compound  symmetry  method  plasma frequency [eV]  root-mean-square Fermi velocity [×10⁵ m/s]  product of resistivity and mean free path [×10⁻¹⁶ Ω m²]  smallest principal plasma frequency [eV]  largest intraband plasma frequency [eV]  product of resistivity and electron mean free path along the most favourable axis [×10⁻¹⁶ Ω m²]
Pd₃Pt₃Au₂  C2/m, No. 12  DFT (r2SCAN)  4.41  2.98  9.17  4.23  4.51  8.65
YPtAl  Pnma, No. 62  DFT (r2SCAN)  3.56  4.46  19.4  2.88  3.86  16.8
W5RuIr4  P4/mmm  DFT (r2SCAN)  6.83  7.19  8.04  4.76  7.65  6.29
YCo4Sn4Ge2  I-42m  DFT (r2SCAN)  3.16  4.04  21.0  2.70  3.37  18.9
NiTi6N4  Cmcm  DFT (r2SCAN)  2.98  2.81  17.0  2.34  3.74  11.0
ZrZnAl  Imma, No. 74  DFT (r2SCAN)  2.74  3.19  23.0  2.58  2.85  20.6
MgPd₈Pt₂  C2/m, No. 12  DFT (r2SCAN)  4.04  2.67  10.2  3.73  4.31  8.90
VNiPd  Imm2  DFT (r2SCAN)  3.17  2.83  15.0  2.46  3.48  11.6